compound	symmetry	case	method	remark	result
SrLi2Se2	I4_1/amd	-	SevenNet-0+D3(BJ) (machine-learned potential)	-	B_0 37 GPa
Ta4HfW5	P4/mmm	-	r2SCAN+rVV10	-	formation enthalpy -0.03 eV per atom
CsNbO3	R3m	-	PBEsol	-	lowest zone-center optical phonon frequency (negative if imaginary) 153.2 cm-1; one-third of the trace of the high-frequency dielectric tensor 4.955; static refractive index n(0) averaged over directions 2.226; linear birefringence (e-ray index minus o-ray index) -0.190
Nb2NiSb	P2_1/m	same cell size and shape as Nb2NiAs	PBEsol	-	θ_D from the mean sound velocity 367.2 K
Cu2CdGeS4	P1	-	PET-MAD-S 1.6 (machine-learned potential)	-	B_0 70 GPa
CAsF5N2OSe2	P21/c	-	HSE06+D3	doubtful	hole effective mass m_h* harmonically averaged over directions 8.318 mₑ
CrZr2NbN4	I-4m2	magnetic ordering: ferromagnetic	LDA	doubtful: it includes the strain energy of another functional's geometry	formation enthalpy -1.79 eV per atom
Ti2Nb2WRu3	I4mm	-	r²SCAN	-	cell volume per atom 15.5 Å³/atom
Ti2Fe2Ir2SnAl	P-4m2	-3% uniaxial strain parallel to [110]	r²SCAN	-	average lateral strain 0.979 %
MnCu2Ga	Fm-3m	started as Fm-3m	LDA	-	formation enthalpy 0.06 eV per atom
In2Ga2BAs5	R3m	-1.5% biaxial strain in the (0001) plane	r²SCAN	-	cell volume per atom 22.7 Å³/atom
K2CrSiO5	Pmmn	-	r²SCAN	-	magnetization M 0.22 μ_B/atom